First-principles data

With ωB97X-D3(BJ), we obtain for the gas-phase oxidative addition Rh(acac)(CO) + HF → RhH(acac)F(CO) (acac: acetylacetonate) (remark: a species has a lower, rearranged form) an interatomic distance of the former F–H bond in the product of 2.54 Å, a F–H Mayer bond order in the product (broken bond) of 0.00, a length of the new rhodium–fluorine bond in the reaction product of 1.93 Å, a MBO(Rh–F) for the new bond in the product of 0.75, a length of the new rhodium–hydrogen bond in the reaction product of 1.49 Å and a MBO(Rh–H) for the new bond in the product of 0.99.